Si(001)-(2×1):H surface with SB steps of the nonrebonded type, bare only at the reaction site, reaction CH3* + H* → CH4(g) (recombinative desorption) at two neighbouring atoms of a step's edge (Ge-CH3 and Ge-H), surface supercell of 4.73 nm²; r2SCAN+rVV10; ΔE_ZPE of activation: -0.10 eV
amorphous In-Ga-Zn-O (In:Ga:Zn = 1:3:2), Ga atom (neighbours O at 1.87, 1.89 and 1.89 Å; nearest metal Ga at 2.72 Å; 1.98 Å from the defect) with the most spin in its sphere at an O vacancy holding one H (charge 0; as H on metal; the missing O was bonded to 3 Ga; nearest metals Ga at 1.7 Å, Ga at 2.0 Å, Ga at 2.1 Å, Ga at 3.4 Å and Ga at 3.6 Å); HSE06 on r2SCAN geometries (remark: a learned potential made the glass; this form is never the stable one in HSE06); l = 0 component of the spin population in the atom's PAW augmentation sphere: 0.093 electrons; p spin population ρ_p inside the atom's PAW sphere: 0.100 electrons; d-orbital spin population in the atom's PAW sphere: 0.014 electrons
α-cristobalite SiO2(101) with 4.9 single silanols per nm², etch step (*O)2ZrF2 + H2O(g) → (*O)ZrF2(OH)···*OH (H2O adding across the Zr-O back bond; once the site has reacted with 1 HF; Zr in place of the reacting Si atom; the site also has a dative bond to *OH), 1.63 nm² cell; r2SCAN+rVV10 (remark: this method missed its lab check on barriers); barrier height ΔE‡ above the adsorbed pre-reaction complex: 0.79 eV; barrier height relative to the separated reactants: -0.21 eV; backward barrier: 0.04 eV
bare Ag(111), ordered monolayer of the phosphonic acid C4H11O3P (R-PO(OH)2 → RPO3H* + ½ H2, R = butyl); rev-vdW-DF2 (remark: this kind of calculation missed its lab check); packing density with the lowest energy per molecule among 3.47, 3.97 and 4.63: 3.97 molecules/nm²
corundum (Al2O3), Ge_Al-O_i complex, charge -1, atom: O with 3 Al at 1.87 to 2.13 Å, 1 Ge at 1.88 Å and 4 O at 2.15 to 2.42 Å, part of the defect; HSE06 ΔSCF on r2SCAN geometries (remark: such values missed their lab check); O 1s core-level shift relative to the perfect crystal: -1.44 eV
InTaSe2 in P-6m2, r2SCAN-relaxed structure; r2SCAN with spin–orbit coupling + Boltzmann transport with a constant mean free path (remark: the same calculation in r2SCAN missed its lab check; the lattice has imaginary phonons at 295 K in one or more functionals; a component's sign depends on the scattering that is assumed); ordinary Hall coefficient for B ∥ a and ω_cτ ≪ 1 at 295 K (R_H < 0 for electrons): 6.46 ×10⁻¹⁰ m³/C; low-field ordinary Hall coefficient R_H at 295 K for B ∥ c: 2.04 ×10⁻¹⁰ m³/C; direction-averaged ordinary low-field Hall coefficient R_H at 295 K (negative for electrons): 4.99 ×10⁻¹⁰ m³/C
SnO2 (tetragonal, P42/mnm) with 1.04% H occupancy of the O site (5.7×10²⁰ cm⁻³), non-SOC calculation, ordered array of neutral impurities, host at its undoped r2SCAN lattice constants; TASK on r2SCAN geometries (remark: not checked against measurements); band velocity renormalization v/v_undoped at the Fermi surface (corrected for Brillouin-zone folding): 0.88; unfolded-band spectral weight at k_F: 91 %; H character of the band at the Fermi surface: 0.4 %; projected weight of the undoped band on the atom to be replaced, at the Fermi surface: 0.5 %
face-centered cubic Rh, Sb_Rh center; DFT-r2SCAN (remark: the same calculation in PBEsol missed its lab check); relaxation volume ΔV_rel: 5.5 Å^3; dE_f/dε for biaxial strain in the (111) plane, tension positive: -141 meV/%; slope of defect formation energy vs. axial tensile strain, uniaxial stress in the [100] direction: -37 meV/%
CH3CHNCH3 adsorbed on Al/Ir-terminated IrAl(110); detailed balance with unit sticking on optB88-vdW//rev-vdW-DF2 (remark: the same calculation in rev-vdW-DF2 missed its lab check on binding energies); base-10 logarithm of the desorption rate constant in s⁻¹ at 200 °C: 4.1; base-10 logarithm of the desorption rate constant in s⁻¹ at 300 °C: 6.7; base-10 logarithm of the desorption rate constant in s⁻¹ at 400 °C: 8.4
amorphous In-Zn oxide (In:Zn = 2:1), O atom (of a hydroxyl; neighbours In at 2.18 Å (which has 5 O), In at 2.30 Å (6 O), In at 2.63 Å (6 O); H at 0.978 Å; 0.98 Å from the defect) at interstitial H (charge +1; as a hydroxyl; nearest metals Zn at 2.7 Å, In at 2.7 Å, In at 2.9 Å, Zn at 3.0 Å and In at 3.2 Å); LAK on r2SCAN geometries (remark: such values missed their lab check; a learned potential made the glass); electric quadrupole coupling constant C_Q of the O-17 nucleus: -5.83 MHz; quadrupolar asymmetry: 0.08
low-density amorphous InGaZnO4 (5.24 g/cm³), In atom (bonded to 4 O at 2.03 to 2.11 Å), melt-quench model no. 1, without defects; r2SCAN with semicore states (remark: such values missed their lab check, which had only other elements; a learned potential made the glass); quadrupole coupling constant C_Q of ¹¹⁵In: 302 MHz
near-surface outward diffusion of atomic F in the Si-terminated CoSi2(111) slab, from the preferred subsurface site in the top 2.58 Å to the preferred adsorption site, at 2.0 F atoms per nm²; BEEF-vdW on rescaled rev-vdW-DF2 geometries (remark: not checked against measurements; the thin clean slab is slightly more stable with its upper planes slid; the saddle leads to a state with a displaced host atom); overall energy barrier without zero-point correction: 0.79 eV